DFT results

r²SCAN run on Ni12IrPt3 [P4/mmm], 193Ir Mössbauer spectrum finished: Ir quadrupole splitting = -0.16 mm/s, electric field gradient Vzz at Ir = -1.06 ×10²¹ V/m², (Vxx − Vyy)/Vzz at the Ir site = 0.00
r2SCAN with spin–orbit coupling run on CoPdIn2 [P4/mmm] finished: anisotropy constant K = -0.10 MJ/m³, magnetic anisotropy energy (MAE) = -0.042 meV per magnetic atom
r²SCAN run on tetragonal Au2RhLa [I4/mmm, #139], Au-197 Mossbauer data finished: Au quadrupole splitting = 1.44 mm/s, electric field gradient Vzz at Au = 13.6 ×10²¹ V/m², (Vxx − Vyy)/Vzz at the Au site = 0.00
r2SCAN with HSE06 band edges run on BaSc2Si3O10 [P21/m], La on Ba's site, in the growth that favours it most finished: defect formation energy E^f for a mid-gap Fermi level = -0.21 eV